First-principles data

FeGeF6 [R-3]; MS-PBEl (remark: doubtful: the run may have ended in a false, metastable or unconverged electronic or spin state); density of states N(E) averaged over approximately EF ± 0.2 eV 0.662 states/eV per atom; spin polarisation in the vicinity of the Fermi level -100 %
TaVCSi [P-3m1]; hybrid DFT (HSE06); density of states N(E) averaged over approximately EF ± 0.2 eV 0.279 states/eV per atom
Nb-Cr-Mo compound Nb2Cr3Mo [R-3m], ε_biax = -1% in the (0001) plane; MN15-L; density of states N(E) averaged over approximately EF ± 0.2 eV 1.077 states/eV per atom
beta-MoB [Cmcm], +1% biaxial strain in the (010) plane; DFT (PBEsol); density of states N(E) averaged over approximately EF ± 0.2 eV 0.447 states/eV per atom; average vF 5.811 10⁵ m/s; E(ε) − E(0) 3.734 meV per atom; direction-averaged in-plane stress σip (positive for tension) 5.710 GPa
In4NAs3 [Amm2]; DFT (r2SCAN); density of states N(E) averaged over approximately EF ± 0.2 eV 0.125 states/eV per atom
hafnium tantalum titanium nitride (HfTaTi2N4) [Pmm2]; DFT (PBEsol); density of states N(E) averaged over approximately EF ± 0.2 eV 0.414 states/eV per atom; VRH shear modulus G 161.0 GPa; isotropic Young's modulus in the Voigt–Reuss–Hill (VRH) scheme 409.9 GPa; Poisson's ratio (Hill) 0.273; polycrystalline P-wave velocity 7.021 km s⁻¹; shear sound speed (polycrystalline) 3.922 km s⁻¹
chromium nitride (Cr3N) [P6322], (0001)-plane biaxial strain: -4.5%, cell clamped out of plane; hybrid DFT (HSE06); density of states N(E) averaged over approximately EF ± 0.2 eV 0.542 states/eV per atom; E(ε) − E(0) 105.1 meV per atom; direction-averaged in-plane stress σip (positive for tension) -43.49 GPa
NbSn2S2Se4 [P3m1]; rVV10; density of states N(E) averaged over approximately EF ± 0.2 eV 0.314 states/eV per atom
Ru-Cu-Ir compound RuCuIr2 [Fm-3m]; DFT (LDA); density of states N(E) averaged over approximately EF ± 0.2 eV 1.608 states/eV per atom; average vF 2.047 10⁵ m/s; spin polarisation in the vicinity of the Fermi level -2.27 %; maximum site-projected spin moment 0.387 μB
cobalt indium antimonide (CoInSb) [F-43m]; MS1; density of states N(E) averaged over approximately EF ± 0.2 eV 0.620 states/eV per atom; average vF 5.174 10⁵ m/s
V-Ga compound V5Ga [Cmmm]; hybrid DFT (HSE06); density of states N(E) averaged over approximately EF ± 0.2 eV 0.574 states/eV per atom; VRH shear modulus G 77.30 GPa; isotropic Young's modulus in the Voigt–Reuss–Hill (VRH) scheme 204.2 GPa; Poisson's ratio (Hill) 0.321; polycrystalline P-wave velocity 6.590 km s⁻¹; shear sound speed (polycrystalline) 3.383 km s⁻¹
thallium gallium aluminum arsenide (Tl2Ga2AlAs5) [R3m]; hybrid DFT (HSE06); density of states N(E) averaged over approximately EF ± 0.2 eV 0.019 states/eV per atom
vanadium copper silicide (V2CuSi) [P4/mmm]; DFT (LDA); density of states N(E) averaged over approximately EF ± 0.2 eV 0.540 states/eV per atom
rock salt indium(III) nitride [Fm-3m]; optB88-vdW; density of states N(E) averaged over approximately EF ± 0.2 eV 0.141 states/eV per atom
magnesium copper tin telluride (MgCu2SnTe4) [P-42m]; hybrid DFT (HSE06); density of states N(E) averaged over approximately EF ± 0.2 eV 0.060 states/eV per atom
ScPt2Ag [I4/mmm]; HSE12s; density of states N(E) averaged over approximately EF ± 0.2 eV 0.276 states/eV per atom; average vF 7.825 10⁵ m/s